Simulation summary

We ran r2SCAN on LaCuAg3Si2 (Pm) and found that its density of states N(E) averaged over approximately EF ± 0.4 eV is 0.326 states/eV per atom and its E_mix (ref. LaAg4Si2 and LaCu4Si2, both Cmmm) is 34.72 meV/atom.